{"compound": "bulk InAs (F-43m) in which Sn substitutes for 6.25% of the As (N_Sn = 1.1×10²¹ cm⁻³)", "system": "periodic array of neutral dopants, at the undoped r2SCAN+rVV10 lattice, no spin-orbit coupling", "method": "LAK on r2SCAN geometries", "remark": "the same calculation in HSE06 missed its lab check", "calculated band gap change of the undoped host at the same hole concentration in a jellium background [eV]": 0.009, "absorption-edge blueshift for the pristine host with as many holes and a uniform compensating background [eV]": 0.541, "optical mass m_opt with the acceptors replaced by host atoms and jellium at the same hole count [mₑ]": 0.521, "bare plasma energy of the undoped host with the same number of holes in jellium [eV]": 1.72}
{"compound": "CdTe (F-43m) at a substitutional Sb doping level of 9.0×10²⁰ cm⁻³ (Te-site dopant fraction x = 6.25%)", "system": "periodic array of neutral dopants, at the undoped r2SCAN+rVV10 lattice, no spin-orbit coupling", "method": "LAK on r2SCAN geometries", "remark": "the same calculation in HSE06 missed its lab check", "calculated band gap change of the undoped host at the same hole concentration in a jellium background [eV]": 0.014, "absorption-edge blueshift for the pristine host with as many holes and a uniform compensating background [eV]": 0.385, "optical mass m_opt with the acceptors replaced by host atoms and jellium at the same hole count [mₑ]": 0.649, "bare plasma energy of the undoped host with the same number of holes in jellium [eV]": 1.39}
{"compound": "Zn-substituted Si3Ge (P-4m2, 6.25% of Ge atoms replaced, dopant density 7.5×10²⁰ cm⁻³)", "system": "ordered alloy, periodic array of neutral dopants, at the undoped r2SCAN lattice, no spin-orbit coupling", "method": "LAK on r2SCAN geometries", "remark": "the same calculation in HSE06 missed its lab check", "calculated band gap change of the undoped host at the same hole concentration in a jellium background [eV]": 0.030, "optical mass m_opt with the acceptors replaced by host atoms and jellium at the same hole count [mₑ]": 0.391, "bare plasma energy of the undoped host with the same number of holes in jellium [eV]": 2.30}
{"compound": "Se-doped In2O3 (Ia-3, 6.25% of In sites substituted, 1.9×10²¹ cm⁻³)", "system": "periodic array of neutral dopants, site beside 6 O, at the undoped r2SCAN lattice, site symmetry 1, no spin-orbit coupling", "method": "TASK on r2SCAN geometries", "remark": "the same calculation in HSE06 missed its lab check; another form is close in energy, and other methods may prefer it", "calculated bandgap shift of the undoped host with the same number of added electrons and a uniform compensating background [eV]": -0.098, "upward shift of the absorption onset energy (pristine host, same electron density, uniform neutralising background) [eV]": 1.543, "optical mass m_opt with the donors replaced by host atoms and jellium at the same free-electron count [mₑ]": 0.458, "bare plasma frequency ωp of the dopant-free host with equally many electrons in jellium [eV]": 2.40}
{"compound": "2H-phase MoS2 (P63/mmc) with 3.12% V-for-Mo substitution (dopant concentration 5.8×10²⁰ cm⁻³)", "system": "bulk layered crystal, periodic array of neutral dopants, at the undoped r2SCAN+rVV10 lattice, no spin-orbit coupling", "method": "r2SCAN on r2SCAN+rVV10 geometries", "remark": "the same calculation in HSE06 missed its lab check", "calculated band gap change of the undoped host at the same hole concentration in a jellium background [eV]": 0.007, "optical mass m_opt with the acceptors replaced by host atoms and jellium at the same hole count [mₑ]": 0.848, "bare plasma energy of the undoped host with the same number of holes in jellium [eV]": 0.968}
{"compound": "2H-phase MoS2 (P63/mmc) with 1% Sb-for-S substitution (dopant concentration 3.7×10²⁰ cm⁻³)", "system": "bulk layered crystal, periodic array of neutral dopants, at the undoped r2SCAN+rVV10 lattice, no spin-orbit coupling", "method": "LAK on r2SCAN+rVV10 geometries", "remark": "the same calculation in HSE06 missed its lab check", "calculated band gap change of the undoped host at the same hole concentration in a jellium background [eV]": 0.002, "optical mass m_opt with the acceptors replaced by host atoms and jellium at the same hole count [mₑ]": 0.781, "bare plasma energy of the undoped host with the same number of holes in jellium [eV]": 0.807}
{"compound": "cubic SrTiO3 (Pm-3m) with H on 1.23% of the O sites (6.2×10²⁰ cm⁻³)", "system": "periodic array of neutral dopants, at the undoped r2SCAN lattice, no spin-orbit coupling", "method": "LAK on r2SCAN geometries", "remark": "the same calculation in HSE06 missed its lab check", "calculated bandgap shift of the undoped host with the same number of added electrons and a uniform compensating background [eV]": 0.053, "optical mass m_opt with the donors replaced by host atoms and jellium at the same free-electron count [mₑ]": 0.750, "bare plasma frequency ωp of the dopant-free host with equally many electrons in jellium [eV]": 1.07}
{"compound": "Zn2SnO4 (P4122) with 12.5% of the Zn sites occupied by Al (3.1×10²¹ cm⁻³)", "system": "periodic array of neutral dopants, site beside 6 O, at the undoped r2SCAN lattice, no spin-orbit coupling", "method": "LAK on r2SCAN geometries", "remark": "the same calculation in HSE06 missed its lab check", "calculated bandgap shift of the undoped host with the same number of added electrons and a uniform compensating background [eV]": -0.020, "upward shift of the absorption onset energy (pristine host, same electron density, uniform neutralising background) [eV]": 1.897, "optical mass m_opt with the donors replaced by host atoms and jellium at the same free-electron count [mₑ]": 0.571, "bare plasma frequency ωp of the dopant-free host with equally many electrons in jellium [eV]": 2.73}
{"compound": "MgZnO2 (Pmc21) with H on 3.12% of the O sites (1.3×10²¹ cm⁻³)", "system": "ordered alloy, periodic array of neutral dopants, site beside 2 Mg and 2 Zn, at the undoped r2SCAN lattice, site symmetry m, no spin-orbit coupling", "method": "HSE06 on r2SCAN geometries", "remark": "this method missed its lab check; another form is close in energy, and other methods may prefer it", "calculated bandgap shift of the undoped host with the same number of added electrons and a uniform compensating background [eV]": -0.164, "upward shift of the absorption onset energy (pristine host, same electron density, uniform neutralising background) [eV]": 0.994, "optical mass m_opt with the donors replaced by host atoms and jellium at the same free-electron count [mₑ]": 0.473, "bare plasma frequency ωp of the dopant-free host with equally many electrons in jellium [eV]": 1.96}